| compound | symmetry | system | theory | remark | result |
|---|---|---|---|---|---|
| Ca3Mg3In2Ga | P-62m, hexagonal | - | r²SCAN | - | formation energy per atom -0.42 eV/atom |
| Sn3Ge5Se8 | Cm, monoclinic | - | GGA-PBEsol | - | volume 23.4 A^3/atom |
| TiNb3Co7Pt | R3m, rhombohedral | - | BEEF-vdW | doubtful: it includes the strain energy of another functional's geometry | formation energy per atom -0.16 eV/atom |
| TaTi2Mo3 | I4/mmm, tetragonal | - | PET-MAD-S 1.6 (machine-learned potential) | without LO-TO splitting | highest-frequency Γ mode without LO–TO splitting 270 1/cm |
| ScAg5As | P4/mmm, tetragonal | (001) biaxial strain, ε = -1% | GGA-PBEsol | - | N(E) within ~0.2 eV of EF 0.548 states/eV per atom; strain energy 0.863 meV/atom; ⟨σ∥⟩ (tension positive) -0.635 GPa |
| Sr2PtNi3 | R-3m, rhombohedral | - | MACE-MPA-0 (machine-learned potential) | - | formation energy per atom -0.27 eV/atom |
| In7Pb5 | Pmm2, orthorhombic | - | PET-MAD-S 1.6 (machine-learned potential) | - | formation energy per atom 0.01 eV/atom |
| Rb3NiO2 | P4_2/mnm, tetragonal | ferromagnetic (001) sheets with alternating magnetization | MS-B86bl | doubtful: it includes the strain energy of another functional's geometry | ΔE relative to the ferromagnetic (FM) start 5.20 meV per Ni atom |
| Sr2ScPt4Ga3 | P-4m2, tetragonal | - | GGA-PBEsol | - | computed bandgap energy 0.00 eV |
| Rb2SrCdAs2 | P-4m2 | - | PET-OMAD-S (machine-learned potential) | - | bulk modulus 23 GPa |
| Li2CaPbCl6 | R3, rhombohedral | ε = +3% along [0001], all other strain components zero | HSE | - | me* 1.09 m₀ |
| MnCrB8 | P2/m, monoclinic | - | PET-OMat-S (machine-learned potential) | - | lowest ω_opt(Γ) (< 0 if imaginary) 275.9 1/cm |